First-principles data

[BEEF-vdW] monoclinic VAl [Cm, #8]: DOS within ~0.2 eV of E_F = 0.812 states/eV per atom
[GGA-PBEsol] rhombohedral NaZr2PTe2 [R-3m, #166]: DOS within ~0.2 eV of E_F = 0.285 states/eV per atom, VRH shear modulus G = 34.70 GPa, polycrystalline Young's modulus (Hill) = 87.31 GPa, C11 = 114.9 GPa, C12 = 36.23 GPa, C13 = 37.80 GPa
[r2SCAN meta-GGA] tetragonal BaCaSr4In2O2 [I4/mmm, #139], +2.25% shear strain between [001] and [100]: DOS within ~0.2 eV of E_F = 0.729 states/eV per atom, energy relative to the unstrained structure = 1.583 meV per atom, stress in shear = 0.800 GPa
[MS1] cubic Mg2Sc6O [Fm-3m, #225]: DOS within ~0.2 eV of E_F = 0.939 states/eV per atom
[r²SCAN+SOC] rhombohedral LaAuSeTe [R-3m, #166]: DOS within ~0.2 eV of E_F = 0.022 states/eV per atom
[HSE06 hybrid DFT] orthorhombic W3MoC4 [Pmm2, #25]: DOS within ~0.2 eV of E_F = 0.113 states/eV per atom
[GGA-PBEsol] orthorhombic In2Ga2N3Sb [Amm2, #38] (remark: doubtful): DOS within ~0.2 eV of E_F = 0.158 states/eV per atom
[r2SCAN meta-GGA] orthorhombic TaPt2 [Cmcm, #63]: DOS within ~0.2 eV of E_F = 0.356 states/eV per atom, Drude ħω_p (rms average over x, y and z) = 4.360 eV, ρ × λ (directional average) = 15.80 10⁻¹⁶ Ω m²
[HSE06 hybrid DFT] rhombohedral WTiCN [R3m, #160], at 7.5 GPa: DOS within ~0.2 eV of E_F = 0.243 states/eV per atom, mean carrier speed at the Fermi energy = 8.182 10⁵ m/s
[PBEsol+D3(BJ)] tetragonal Ag2CdPbO4 [I-42m, #121]: DOS within ~0.2 eV of E_F = 0.341 states/eV per atom
[MGGAC] monoclinic NiW3B4 [Cm, #8], +3.6% shear strain between [100] and [010]: DOS within ~0.2 eV of E_F = 0.328 states/eV per atom
[r²SCAN+SOC] rhombohedral Si4GeSn3 [R3m, #160]: DOS within ~0.2 eV of E_F = 0.166 states/eV per atom